Computed values

[transition-state theory on HSE06-D3(BJ)//r2SCAN+rVV10] clean Si(001)-2×1 with rebonded SB steps, reaction AsH3(g) → AsH2* + H* (dissociative adsorption) at the two atoms of the upper terrace's last dimer (bare Si and bare Si), 4.73 nm² cell (remark: r2SCAN+rVV10 missed its lab check on barriers; the steps were kept buckled, though a level form with spins is lower in some methods): log10 of the rate of crossing the barrier in s⁻¹ (from the gas at 1 Torr, per free site, 800 °C) = 4.4, log10 of the rate of crossing the barrier in s⁻¹ (from the gas at 1 Torr, per free site, 1000 °C) = 4.2, log10 of the rate constant of crossing the barrier in s⁻¹ (from the adsorbed state, 400 °C) = 8.8, log10 of the rate constant of crossing the barrier in s⁻¹ (from the adsorbed state, 600 °C) = 9.7, log10 of the rate constant of crossing the barrier in s⁻¹ (from the adsorbed state, 800 °C) = 10.3, log10 of the rate constant of crossing the barrier in s⁻¹ (from the adsorbed state, 1000 °C) = 10.7
[transition-state theory on RPBE//r2SCAN+rVV10] (2×1) phase of H-capped Si(001), reaction SnCl2(g) + H* → SnHCl2* (insertion in a surface bond) at a surface Ge atom next to Ge, in-plane supercell area of 2.36 nm² (remark: not checked against measurements): log10 of the rate of crossing the barrier in s⁻¹ (from the gas at 1 Torr, per free site, 400 °C) = -10.5, log10 of the rate of crossing the barrier in s⁻¹ (from the gas at 1 Torr, per free site, 600 °C) = -7.7, log10 of the rate of crossing the barrier in s⁻¹ (from the gas at 1 Torr, per free site, 800 °C) = -5.9, log10 of the rate of crossing the barrier in s⁻¹ (from the gas at 1 Torr, per free site, 1000 °C) = -4.6
[transition-state theory on HSE06-D3(BJ)//r2SCAN+rVV10] amorphous SiO2 surface with 4.1 fluorine atoms per square nanometer, etch step (*O)2SiF2 + CF4(g) → (*O)SiF3 + *OCF3 (CF4 breaking the Si-O back bond), Si site with initial bond lengths Si-F 1.56, 1.58 Å and Si-O 1.60, 1.61 Å, breaking the 1.61 Å bond, 1.45 nm² cell (remark: r2SCAN+rVV10 missed its lab check on barriers; one patch of a glass that a learned potential made; one site of one small amorphous model; the surface is metastable, as it has a lower form): log10 of the rate of crossing the barrier in s⁻¹ (from the gas at 1 Torr, per free site, 25 °C) = -53.6, log10 of the rate of crossing the barrier in s⁻¹ (from the gas at 1 Torr, per free site, 250 °C) = -29.8, log10 of the rate of crossing the barrier in s⁻¹ (from the gas at 1 Torr, per free site, 600 °C) = -16.9, log10 of the rate constant of crossing the barrier in s⁻¹ (from the adsorbed state, 25 °C) = -46.6, log10 of the rate constant of crossing the barrier in s⁻¹ (from the adsorbed state, 250 °C) = -21.6
[transition-state theory on rev-vdW-DF2//r2SCAN+rVV10] amorphous Si3N4 slab bearing 4.3 NH2 and 4.3 NH per square nanometer of surface, etch step (*N)2SiF2 + HCl(g) → (*N)SiClF2 + *NH (HCl breaking the Si-N back bond; once the site has reacted with 1 HF), Si site with initial bond lengths Si-F 1.59, 1.61 Å and Si-N 1.73, 1.75 Å, breaking the 1.73 Å bond, 1.16 nm² cell (remark: r2SCAN+rVV10 missed its lab check on barriers; its edge-sharing tetrahedra may be unusually reactive; one patch of a glass that a learned potential made; one site of one small amorphous model; the surface is metastable, as it has a lower form): log10 of the rate of crossing the barrier in s⁻¹ (from the gas at 1 Torr, per free site, 25 °C) = -14.2, log10 of the rate of crossing the barrier in s⁻¹ (from the gas at 1 Torr, per free site, 250 °C) = -7.3, log10 of the rate of crossing the barrier in s⁻¹ (from the gas at 1 Torr, per free site, 600 °C) = -3.6, log10 of the rate constant of crossing the barrier in s⁻¹ (from the adsorbed state, 25 °C) = -9.7, log10 of the rate constant of crossing the barrier in s⁻¹ (from the adsorbed state, 250 °C) = -0.6, log10 of the rate constant of crossing the barrier in s⁻¹ (from the adsorbed state, 600 °C) = 4.1
[transition-state theory on rev-vdW-DF2//r2SCAN+rVV10] WO3(001) (monoclinic phase, bare surface), etch step COF2(g) → COF (on 1 O) + F (on 1 W) (COF2 breaking its C-F bond), surface area of 1.08 nm² per cell (remark: not checked against measurements; a higher saddle may lie on the way): log10 of the rate of crossing the barrier in s⁻¹ (from the gas at 1 Torr, per free site, 25 °C) = -10.4, log10 of the rate of crossing the barrier in s⁻¹ (from the gas at 1 Torr, per free site, 250 °C) = -5.7, log10 of the rate of crossing the barrier in s⁻¹ (from the gas at 1 Torr, per free site, 600 °C) = -3.1, log10 of the rate constant of crossing the barrier in s⁻¹ (from the adsorbed state, 25 °C) = -7.4, log10 of the rate constant of crossing the barrier in s⁻¹ (from the adsorbed state, 250 °C) = 0.9, log10 of the rate constant of crossing the barrier in s⁻¹ (from the adsorbed state, 600 °C) = 5.3
[transition-state theory on r2SCAN+rVV10] H/Si(001)-(2×1) with one subsurface C atom under the active site, reaction Ge2H6(g) + H* → GeH3* + GeH4(g) (exchange with a surface group; the molecule's Ge atom gives one of its own H atoms to the leaving group, and takes the surface's) at a surface Si atom, A = 2.36 nm² per surface cell (remark: not checked against measurements): log10 of the rate of crossing the barrier in s⁻¹ (from the gas at 1 Torr, per free site, 400 °C) = -6.5, log10 of the rate of crossing the barrier in s⁻¹ (from the gas at 1 Torr, per free site, 600 °C) = -4.2, log10 of the rate of crossing the barrier in s⁻¹ (from the gas at 1 Torr, per free site, 800 °C) = -2.8, log10 of the rate of crossing the barrier in s⁻¹ (from the gas at 1 Torr, per free site, 1000 °C) = -1.7, log10 of the rate constant of crossing the barrier in s⁻¹ (from the adsorbed state, 400 °C) = 2.2, log10 of the rate constant of crossing the barrier in s⁻¹ (from the adsorbed state, 600 °C) = 4.9
[transition-state theory on HSE06-D3(BJ)//r2SCAN+rVV10] bare a-HfO2, ligand transfer O* + CCl4 → O-CCl3* + Cl*, which hands Cl to a top Hf atom (originally bonded to 5 O), surface area of 1.19 nm² per cell (remark: not checked against measurements; a lower path may exist; one patch of a glass that a learned potential made): log10 of the rate of crossing the barrier in s⁻¹ (from the gas at 1 Torr, per free site, 150 °C) = 2.6, log10 of the rate of crossing the barrier in s⁻¹ (from the gas at 1 Torr, per free site, 250 °C) = 2.5, log10 of the rate of crossing the barrier in s⁻¹ (from the gas at 1 Torr, per free site, 350 °C) = 2.5, log10 of the rate constant of crossing the barrier in s⁻¹ (from the adsorbed state, 150 °C) = 2.8, log10 of the rate constant of crossing the barrier in s⁻¹ (from the adsorbed state, 250 °C) = 4.7, log10 of the rate constant of crossing the barrier in s⁻¹ (from the adsorbed state, 350 °C) = 6.1
[transition-state theory on rev-vdW-DF2//r2SCAN+rVV10] otherwise Cl-covered Ge(001)-2×1, reaction Ge2H6(g) → GeH3* + GeH3* (dissociative adsorption) at the two atoms of one dimer (bare Ge and bare Ge), 2.56 nm² cell (remark: r2SCAN+rVV10 missed its lab check on barriers; a lower path may exist): log10 of the rate of crossing the barrier in s⁻¹ (from the gas at 1 Torr, per free site, 300 °C) = -0.9, log10 of the rate of crossing the barrier in s⁻¹ (from the gas at 1 Torr, per free site, 400 °C) = -0.5, log10 of the rate of crossing the barrier in s⁻¹ (from the gas at 1 Torr, per free site, 500 °C) = -0.2, log10 of the rate constant of crossing the barrier in s⁻¹ (from the adsorbed state, 300 °C) = 3.9, log10 of the rate constant of crossing the barrier in s⁻¹ (from the adsorbed state, 400 °C) = 5.2, log10 of the rate constant of crossing the barrier in s⁻¹ (from the adsorbed state, 500 °C) = 6.1
[transition-state theory on rev-vdW-DF2//r2SCAN+rVV10] chlorine-passivated germanium (001) surface with 2×1 periodicity, reaction GeH4(g) + Cl* → H* + GeH3Cl(g) (exchange with a surface group; the two bonds swap partners) at a surface Sn atom next to Ge, A = 2.56 nm² per surface cell (remark: not checked against measurements): log10 of the rate of crossing the barrier in s⁻¹ (from the gas at 1 Torr, per free site, 300 °C) = -7.3, log10 of the rate of crossing the barrier in s⁻¹ (from the gas at 1 Torr, per free site, 400 °C) = -5.8, log10 of the rate of crossing the barrier in s⁻¹ (from the gas at 1 Torr, per free site, 500 °C) = -4.7
[transition-state theory on rev-vdW-DF2//r2SCAN+rVV10] bare W(110), etch step NF3(g) → F (on 1 W) + NF2 (on 1 W) (NF3 breaking its N-F bond), 1.13 nm² cell (remark: not checked against measurements): log10 of the rate of crossing the barrier in s⁻¹ (from the gas at 1 Torr, per free site, 600 °C) = 4.5
[transition-state theory on RPBE//r2SCAN+rVV10] bare Ru(0001) surface, reaction H2O → OH* + H* (dissociative adsorption), A = 1.01 nm² per surface cell (remark: r2SCAN+rVV10 missed its lab check on barriers): log10 of the rate of crossing the barrier in s⁻¹ (from the gas at 1 Torr, per free site, 100 °C) = -5.5, log10 of the rate of crossing the barrier in s⁻¹ (from the gas at 1 Torr, per free site, 200 °C) = -3.8, log10 of the rate of crossing the barrier in s⁻¹ (from the gas at 1 Torr, per free site, 300 °C) = -2.6, log10 of the rate of crossing the barrier in s⁻¹ (from the gas at 1 Torr, per free site, 400 °C) = -1.8
[transition-state theory on HSE06-D3(BJ)//r2SCAN+rVV10 with a ωB97M-V cluster correction] diamond(111), with one H on each top C atom, reaction C-H* + HfCl4 → C-HfCl3* + HCl (ligand exchange on a hydrogen-ended surface), A = 0.88 nm² per surface cell (remark: not checked against measurements): log10 of the rate of crossing the barrier in s⁻¹ (from the gas at 1 Torr, per free site, 100 °C) = -40.4, log10 of the rate of crossing the barrier in s⁻¹ (from the gas at 1 Torr, per free site, 200 °C) = -31.7, log10 of the rate of crossing the barrier in s⁻¹ (from the gas at 1 Torr, per free site, 300 °C) = -26.0, log10 of the rate of crossing the barrier in s⁻¹ (from the gas at 1 Torr, per free site, 400 °C) = -22.0, log10 of the rate constant of crossing the barrier in s⁻¹ (from the adsorbed state, 100 °C) = -34.7, log10 of the rate constant of crossing the barrier in s⁻¹ (from the adsorbed state, 200 °C) = -24.8
[transition-state theory on RPBE//r2SCAN+rVV10] β-Ga2O3(010), hydroxylated, terminal OH 5.8 nm⁻², bridging OH 5.8 nm⁻², reaction O-GaEt2* + H2O → O-GaEt(OH)* + C2H6 (co-reactant's ligand exchange; following O-H* + GaEt3 → O-GaEt2* + C2H6; the grafted Ga is bonded to one O and one OH of the surface), A = 1.37 nm² per surface cell (remark: r2SCAN+rVV10 missed its lab check on barriers; a higher saddle may lie on the way; a lower path may exist; the barrier may be largely the molecule's release from another site): log10 of the rate of crossing the barrier in s⁻¹ (from the gas at 1 Torr, per free site, 100 °C) = -9.6, log10 of the rate of crossing the barrier in s⁻¹ (from the gas at 1 Torr, per free site, 200 °C) = -7.2, log10 of the rate of crossing the barrier in s⁻¹ (from the gas at 1 Torr, per free site, 300 °C) = -5.6, log10 of the rate of crossing the barrier in s⁻¹ (from the gas at 1 Torr, per free site, 400 °C) = -4.5
[transition-state theory on ωB97M-V//r2SCAN+rVV10] H:GaP(001)-2×2, reaction In(CH3)3(g) + H* → In(CH3)2* + CH4(g) (exchange with a surface group; the molecule's C atom bonds to the surface group's H atom, and the rest of the molecule stays on the surface) at a surface P atom, one hydrogen bonded to each dimer, in-plane cell area 1.18 nm² (remark: not checked against measurements): log10 of the rate of crossing the barrier in s⁻¹ (from the gas at 1 Torr, per free site, 400 °C) = -1.3, log10 of the rate of crossing the barrier in s⁻¹ (from the gas at 1 Torr, per free site, 550 °C) = -1.0, log10 of the rate of crossing the barrier in s⁻¹ (from the gas at 1 Torr, per free site, 700 °C) = -0.8, log10 of the rate constant of crossing the barrier in s⁻¹ (from the adsorbed state, 400 °C) = 4.3, log10 of the rate constant of crossing the barrier in s⁻¹ (from the adsorbed state, 550 °C) = 5.8, log10 of the rate constant of crossing the barrier in s⁻¹ (from the adsorbed state, 700 °C) = 6.8